DFT results

rev-vdW-DF2 gives a 2D sheet of GeBiSbTe4 (#12) (2-layer) a calculated band gap of 0.54 eV. Experiment gives bulk GeBiSbTe4 (trigonal, R-3m) a band gap of 0.2 eV.
DFT (PBEsol) predicts that the (0 1 0) Si3GeSn2 surface (#44) (film thickness: 8.3 Å, termination: H) has an electron affinity of 3.76 eV.
PBEsol+D3(BJ) predicts that the (1 1 0) Al surface (4.3 Å thick layer) has a calculated band gap of 0.00 eV. Experiment gives bulk Al (Fm-3m) a band gap of 0 eV (a metal, no gap).
DFT-LDA gives the (1 1 1) cubic SrF2 surface (#225) (16.6 Å thick layer) a calculated band gap of 6.34 eV.
DFT-LDA predicts that a substitutional Pb impurity at the In site (PbIn) (site 1 of 2) in InGaP2 (#160) (1 out of 8) (remark: doubtful: it includes the strain energy of another functional's geometry) has a substitution energy of 1.49 eV.
PBE+D4 predicts that MgCd2Hg3O6 (Cm) (remark: doubtful: it includes the strain energy of another functional's geometry) has a formation energy of -0.91 eV per atom.
DFT-LDA predicts that alpha-SnO (P4/nmm) has a calculated smallest direct gap of 1.990 eV. In experiments on SnO (P4/nmm), the smallest direct gap is 2.27 eV.
DFT (PBEsol) gives a substitutional Be impurity at the Al site (BeAl) (next to 4 As) in Al3As2Sb (#156) (16.7% Be substitution) (remark: doubtful) a calculated widest gap near the Fermi level of 0.347 eV.
DFT (PBE) predicts that the (1 1 0) FeCu3 surface (#123) (7.2 Å thick layer) has a mean distance to the nearest neighbour of 2.502 Å, a distance between the film's outermost nuclei of 5.392 Å and a shortest distance between two atoms of 2.437 Å.
DFT (PBEsol) predicts that a neutral As-site vacancy (VAs) in NbSiAs (#129) (24-atom cell, μi = μi(pure element)) has a formation energy of 2.91 eV.
PBE+D3(BJ) predicts that a 2D sheet of Sn2SeS3 (#164) (3-layer) has an electron affinity of 5.24 eV.
DFT (PBEsol) gives the (1 0 0) NbAs2 surface (#12) (4.1 Å thick layer) a work function of 5.04 eV.
r2SCAN meta-GGA gives N at a substitutional site (NC) in a sheet of C (1 out of 32) (remark: doubtful: the moment doesn't fit the electron count, so bands are partly filled on this k-mesh) a net spin moment of the cell of 0.556 μB and a largest spin moment on one atom of 0.056 μB.
r2SCAN meta-GGA predicts that PbCaZr2O6 (#121) has a density of 6.397 g/cm³, a mean distance to the nearest neighbour of 2.186 Å, a lattice constant a of 5.716 Å, a lattice constant c of 8.352 Å and a mean distance from Zr to its 6 nearest neighbours of 2.094 Å.
HSE06@PBE gives the (11-20) surface of InAl2As3 (P3m1) (8.2 Å film) a calculated smallest direct gap of 2.088 eV.
SCAN gives a substitutional As impurity at the Ge site (AsGe) in GeSi5 (#2) (1 out of 4) (remark: doubtful: it includes the strain energy of another functional's geometry) a substitution energy of 0.39 eV.
DFT (PBEsol) gives La3Al3N2O6 (#8) a lattice constant a of 12.15 Å, a lattice constant b of 5.845 Å and a lattice constant c of 7.157 Å.
DFT-LDA predicts that a substitutional Cl impurity at the C site (ClC) (site 2 of 3) in Zr2W2C3 (#160) (1 out of 12) (remark: doubtful: it includes the strain energy of another functional's geometry) has a substitution energy of 1.26 eV.
HSE06 hybrid DFT predicts that a neutral Te-on-S antisite in a sheet of Ga6Te3SeS2 (36-atom cell) (remark: doubtful) has an electron affinity of 3.68 eV.
PET-OMat-S+D3(BJ) (machine-learned potential) gives InAlSSe (#156) a volume of 25.0 Å³ per atom.
SevenNet-0 (machine-learned potential) gives a neutral O-site vacancy (VO) (next to 1 Ge) in HfZrSiGeO8 (#119) (36-atom cell, μi = μi(pure element)) a formation energy of 3.75 eV.
r2SCAN+SOC predicts that the (11-20) PbSiGe2 surface (#156) (4.2 Å thick layer) (remark: doubtful: it includes the strain energy of another functional's geometry) has a surface energy of 0.67 J/m².
rev-vdW-DF2 gives a substitutional As impurity at the Te site (AsTe) (site 2 of 3) in WMoSeTe3 (#156) (8.33% As substitution) a calculated widest gap near the Fermi level of 0.477 eV and a calculated gap between filled and empty levels of 0.000 eV.
DFT (PBEsol) gives TiO2 (#152) a density of 2.245 g/cm³, a mean distance to the nearest neighbour of 1.808 Å, a lattice constant a of 5.712 Å, a lattice constant c of 6.273 Å and a mean distance from Ti to its 4 nearest neighbours of 1.808 Å. Experiment gives TiO2 (rutile, P42/mnm) a density of 4.2 g/cm³ (293 K).
AM05 predicts that a substitutional Bi impurity at the Ru site (BiRu) in rutile RuO2 (12.5% Bi substitution) has a density of states within about 0.4 eV of the Fermi level of 0.638 states/eV per atom.
DFT (PBE) gives neutral antisite Si on the Pd sublattice (SiPd) (11-fold site) in Pd6GeSi2 (#143) (27 atoms/cell) a density of states within about 0.4 eV of the Fermi level of 0.258 states/eV per atom.
HSEsol predicts that a substitutional Ga impurity at the Si site (GaSi) in a sheet of SiS2 (1 out of 8) has an ionization energy of 7.13 eV.
r2SCAN meta-GGA predicts that a substitutional S impurity at the C site (SC) (next to 6 Hf) in Hf3NbC4 (#166) (1 out of 16) has a lattice constant a of 3.278 Å, a lattice constant c of 32.07 Å, a mean distance from the doped site to its 6 nearest neighbours of 2.467 Å and a change in volume per atom of 2.363 %.
DFT (PBEsol) gives the (1 0 0) Al3P2As surface (#44) (3.9 Å thick layer) a surface energy of 0.76 J/m².
HSE06@PBE gives RbKHgO2 (#63) a calculated band gap of 3.66 eV.
DFT (PBEsol) predicts that a neutral In-on-As antisite in In3GaAs4 (P-43m) (32-atom cell, from the pure elements) (remark: doubtful: it includes the strain energy of another functional's geometry) has a formation energy of 1.93 eV.
DFT (PBEsol) gives N substituting for C (next to 4 Si) in SiGeC2 (P-4m2) (1 in 16) (remark: doubtful) a net spin moment of the cell of 0.101 μB and a largest spin moment on one atom of 0.004 μB.